{"compound": "InGaZnO4", "space_group": "P2/m", "system": "Ga on Zn's site next to a vacancy of Zn, Ga and Zn ordered in rows, charge 0, spin 1/2, about Cs symmetry, nucleus: In with 6 O at 2.14 to 2.22 Å, 3.98 Å from the atom with the most spin", "method": "DD-PBE0 on HSE06 geometries", "remark": "this charge is never the stable one; the isotropic part lacks core polarization", "¹¹⁵In isotropic hyperfine constant [MHz]": -13.1, "anisotropic ¹¹⁵In hyperfine interaction constant b (A∥ = a + 2b) [MHz]": -0.25}
{"compound": "amorphous SiO2 film surface with an areal OH density of 4.1/nm²", "system": "reaction Ru(C6H6)(chd) → Ru(C6H6)* + chd (with further changes of bonds; Ru(C6H6)(chd) = (benzene)(1,3-cyclohexadiene)ruthenium), A = 1.45 nm² per cell", "method": "rev-vdW-DF2//r2SCAN+rVV10", "remark": "not checked against measurements; one patch of a glass that a learned potential made; other bonds change too; the slab has a lower form", "reaction energy from the separated reactants to the separated products [eV]": 1.46}